DFT results

formula, symmetry, method, remark, ΔH_mix relative to GeS2 (I-42d) and SnS2 (I-42d) [meV/atom]
monoclinic SnGe3S8, "C2, #5", HSE06, doubtful: it includes the strain energy of another functional's geometry, -0.675